At the r2SCAN+rVV10 level, monoclinic Cu2SnS3(010) on a cubic GeTe(110) substrate shows a work of separation per unit area of 0.606 J m-2, a shortest distance across the interface of 2.36 Å and an interface dipole barrier of 0.187 eV.
At the r²SCAN level, Zr2W3Al in P63/mmc shows a mean atomic volume of 18.1 Å^3/atom.
According to r²SCAN, orthorhombic CaHfO3 in Pnma has an incompressibility of 170 GPa.
At the a learned potential, on a structure that it relaxed and DFT didn't level, Ti2Ir5Ga in P4/mmm (partner: Cu(001), face: (0 0 1)) shows an interfacial work of adhesion to (001)-oriented copper, with both relaxation and energies from an ML potential rather than DFT of 3.91 J m-2 and a wetting ratio Wad/2γ with Cu(001) (ML potential at its own optimized geometry, not DFT-optimized) of 1.03.